| Crystal | Symmetry | Case | Theory | Remark | ¹¹⁵In isotropic hyperfine constant [MHz] | Axial component of the ¹¹⁵In hyperfine tensor, (A∥ − a_iso)/2 [MHz] |
|---|---|---|---|---|---|---|
| bixbyite In2O3 | Ia-3 | interstitial F, charge 0, spin 1/2, about C1 symmetry, nucleus: In with 6 O at 2.10 to 2.23 Å, 2.11 Å from the atom with the most spin | PBEsol on HSE06 geometries | the isotropic part lacks core polarization | -121 | -0.88 |